First-principles data

Calculations on an unsupported (101) nanosheet comprising 5 cationic layers of t-HfO<sub>2</sub> (P42/nmc) (ε<sub>∥</sub> = -3% (biaxial), both faces clean, (hkl) in the 3.6 × 3.6 × 5.2 Å setting) with r²SCAN+rVV10 (remark: not checked against measurements) yield an E<sub>surf</sub> (mean of both faces, relative to the equally strained crystal) of 1.46 J m-2, an energy relative to the unstrained bulk monoclinic (P21/c) phase of 513.9 meV per cation, a parent-crystal energy at the film's strain, referenced to the bulk monoclinic P21/c phase at zero strain of 130.0 meV per cation and an absolute electrostatic potential energy difference between the vacuum regions on either side of the slab of 0.00 eV.

Calculations on a free-standing (011) film of 8 cation layers cut from polar orthorhombic (Pca21) Hf0.5Zr0.5O2 (polar axis c, Hf and Zr in alternate planes, with 4 H2O taken up on each face and 1 × (H⁺ taken off on the positive face and H⁺ added on the negative face) per 37 Å² cell) with r²SCAN+rVV10 (remark: not checked against measurements) yield an E<sub>surf</sub> (mean of both faces, relative to the crystal and free H2O at 0 K) of -0.45 J m-2, a relative energy (references: bulk monoclinic P21/c and free H<sub>2</sub>O, 0 K) of -92.4 meV per cation and a bulk energy of the parent phase with respect to monoclinic P21/c bulk of 38.7 meV per cation.

Calculations on the (111) surface of NiSi2 (Fm-3m) (outer planes as cut: Si/Si/Ni/Si at depths of 0.0/1.6/2.4/3.1 Å) with r²SCAN+rVV10//rev-vdW-DF2 (remark: not checked against measurements) yield an E<sub>surf</sub> (at mid-range chemical potentials) of 1.91 J m-2.

Calculations on the (101) surface of Rh<sub>2</sub>Si (Pnma) (outer planes as cut: Rh/Rh/Si/Si at depths of 0.0/0.2/0.5/1.5 Å, axes: 5.5 × 3.9 × 7.4 Å) with RPBE//rev-vdW-DF2 (remark: not checked against measurements) yield an E<sub>surf</sub> of 1.97 J m-2.

With optB88-vdW//rev-vdW-DF2, we obtain for the (201) surface of NiSi (Pnma) (outer planes as cut: Ni/Si/Ni/Ni at depths of 0.0/0.2/0.3/1.1 Å, axes: 5.2 × 3.4 × 5.6 Å) (remark: not checked against measurements) an E<sub>surf</sub> (at mid-range chemical potentials) of 2.37 J m-2.

Calculations on a self-standing CeO<sub>2</sub>(110) film of 4 cationic layers derived from the bulk Fm-3m fluorite structure (without adsorbed species) with PBEsol on r²SCAN+rVV10 geometries (remark: not checked against measurements) yield an E<sub>surf</sub> (mean of both faces) of 1.12 J m-2, an energy relative to the bulk cubic (fluorite, Fm-3m) phase of 728.7 meV per cation and an absolute electrostatic potential energy difference between the vacuum regions on either side of the slab of 0.00 eV.

Calculations on a (111)-cut slab of cubic ZrO<sub>2</sub> (P-43m) with 8 cationic layers and vacuum on both sides (bare slab, symmetry preserved) with one-shot HSE06 on r²SCAN+rVV10 orbitals and geometries (remark: not checked against measurements; keeps its phase only while its symmetry is held) yield an E<sub>surf</sub> (mean of both faces) of 1.08 J m-2 and an energy measured from that of the bulk P21/c monoclinic structure of 316.4 meV per cation.

With r²SCAN+rVV10//rev-vdW-DF2, we obtain for the (11-20) surface of TaSi2 (P6422) (outer planes as cut: TaSi2/Si2/Ta2/Si2 at depths of 0.0/1.1/1.2/1.3 Å) (remark: not checked against measurements) an E<sub>surf</sub> of 2.61 J m-2.

Calculations on the (3 -1 1) surface of RuAl (Pm-3m) (unreconstructed, vicinal to Al-ended (100), second lowest-energy edge termination in PBEsol at midway chemical potentials, whose least coordinated atom is Al with 4 neighbours, with 1 more Al atom per period than the crystal and its terraces would have) with PBEsol (remark: not checked against measurements) yield an E<sub>surf</sub> (chemical potentials midway between the pure elements' limits) of 2.28 J m-2.

Calculations on the (102) surface of RhSi (Pnma) (outer planes as cut: Si/Rh/Si/RhSi at depths of 0.0/0.3/0.4/0.8 Å, axes: 5.6 × 3.1 × 6.4 Å) with rev-vdW-DF2 (remark: not checked against measurements) yield an E<sub>surf</sub> (at mid-range chemical potentials) of 2.16 J m-2, an E<sub>surf</sub> (Si-poor limit) of 2.36 J m-2 and an E<sub>surf</sub> (Si-rich limit) of 1.96 J m-2.

Calculations on free-standing wz-GaN(0001) (bulk space group P6_3mc, thickness of 10 cation layers) (2×2 surface unit cell (35 Å²) with 3 each of OH⁻ and H⁺ adsorbed on the positive and negative sides, respectively) with one-shot HSE06 on r²SCAN+rVV10 orbitals and geometries (remark: not checked against measurements) yield an E<sub>surf</sub> (mean of both faces, relative to the crystal and free H2O at 0 K) of 0.24 J m-2 and an energy relative to bulk wurtzite (P63mc) and isolated H<sub>2</sub>O at 0 K of 25.9 meV per cation.

With LDA on r²SCAN+rVV10 geometries, we obtain for a free-standing (110) film of 4 cation layers cut from rutile (P42/mnm) GeO2 (in-plane lattice relaxed, with areas as cut, bare) (remark: not checked against measurements) an E<sub>surf</sub> (mean of both faces) of 1.23 J m-2, an energy with the rutile-structured bulk (P42/mnm) taken as zero of 342.5 meV per cation and an absolute electrostatic potential energy difference between the vacuum regions on either side of the slab of 0.00 eV.

Calculations on the (111) surface of CuAl (C2/m) (outer planes as cut: Al2/Cu2/Al2/Cu at depths of 0.0/0.4/0.7/1.5 Å, axes: 12.1 × 4.1 × 6.9 Å) with optB88-vdW//rev-vdW-DF2 (remark: not checked against measurements) yield an E<sub>surf</sub> (at mid-range chemical potentials) of 1.38 J m-2.

Calculations on a self-standing TiO<sub>2</sub>(111) film of 3 cationic layers derived from the bulk brookite structure (Miller indices referred to a 9.2 × 5.4 × 5.1 Å cell, clean surface) with PBEsol on r²SCAN+rVV10 geometries (remark: not checked against measurements) yield an E<sub>surf</sub> (mean of both faces) of 0.88 J m-2 and an absolute electrostatic potential energy difference between the vacuum regions on either side of the slab of 0.00 eV.

With rev-vdW-DF2, we obtain for the (210) surface of RuSi (Pm-3m) (outer planes as cut: Si/Ru/Si/Ru at depths of 0.0/0.7/1.3/2.0 Å) (remark: not checked against measurements) an E<sub>surf</sub> (at mid-range chemical potentials) of 2.32 J m-2, an E<sub>surf</sub> (Si-poor limit) of 2.44 J m-2 and an E<sub>surf</sub> (Si-rich limit) of 2.20 J m-2.

With rev-vdW-DF2, we obtain for the (101) surface of IrSi (Pnma) (outer planes as cut: Si/Si/Ir2/Ir at depths of 0.0/0.5/0.7/2.4 Å, axes: 5.6 × 3.3 × 6.3 Å) (remark: not checked against measurements) an E<sub>surf</sub> of 2.20 J m-2.

Calculations on the (131) surface of ScSi (Cmcm) (outer planes as cut: Si2/Sc/Sc/Si2 at depths of 0.0/0.4/1.7/2.1 Å, axes: 4.0 × 9.9 × 3.7 Å) with r²SCAN+rVV10//rev-vdW-DF2 (remark: not checked against measurements) yield an E<sub>surf</sub> (at mid-range chemical potentials) of 2.06 J m-2.

Calculations on the (211) surface of Mo<sub>3</sub>Si (Pm-3n) (outer planes as cut: Mo2/Mo2/Mo2Si2/Mo2 at depths of 0.0/1.0/1.5/2.0 Å) with optB88-vdW//rev-vdW-DF2 (remark: not checked against measurements) yield an E<sub>surf</sub> (at mid-range chemical potentials) of 3.14 J m-2.

Calculations on the (101) surface of Pt<sub>2</sub>Si (I4/mmm) (outer planes as cut: Si/Pt/Pt/Si at depths of 0.0/0.8/2.5/3.3 Å, axes: 4.0 × 4.0 × 6.0 Å) with r²SCAN+rVV10//rev-vdW-DF2 (remark: not checked against measurements) yield an E<sub>surf</sub> (at mid-range chemical potentials) of 2.19 J m-2.

With PBEsol, we obtain for the (110) surface of AlNi (Pm-3m) (unreconstructed surface) (remark: not checked against measurements) an E<sub>surf</sub> of 1.81 J m-2.

Calculations on a free-standing SnO<sub>2</sub>(100) thin film (rutile, P42/mnm, 6 cation layers) (2×1 in-plane cell, uptake of 2 NH<sub>3</sub> per face per 30 Å²) with r²SCAN+rVV10 (remark: not checked against measurements) yield an E<sub>surf</sub> (mean of both faces, relative to the crystal and free NH3 at 0 K) of 0.07 J m-2, a total energy referenced to the bulk P42/mnm rutile phase and isolated NH<sub>3</sub> molecules (T = 0 K) of 23.0 meV per cation and an E<sub>ads</sub> per NH<sub>3</sub> on the clean slab (negative if exothermic) of -1.526 eV.

With r²SCAN on r²SCAN+rVV10 geometries, we obtain for free-standing wz-ZnO(11-20) (bulk space group P6_3mc, thickness of 10 cation layers) (H<sub>2</sub>O uptake: 4 per 29 Å² per face) (remark: the same calculation in r2SCAN+rVV10 missed its lab check) an E<sub>surf</sub> (mean of both faces, relative to the crystal and free H2O at 0 K) of -0.84 J m-2 and an E<sub>ads</sub> per H<sub>2</sub>O on the clean slab (negative if exothermic) of -0.909 eV.

With r²SCAN+rVV10//rev-vdW-DF2, we obtain for the (103) surface of Al<sub>3</sub>Zr (I4/mmm) (outer planes as cut: Zr/Al/Zr/Al at depths of 0.0/0.5/0.9/1.3 Å, axes: 4.0 × 4.0 × 17.3 Å) (remark: not checked against measurements) an E<sub>surf</sub> (at mid-range chemical potentials) of 2.63 J m-2.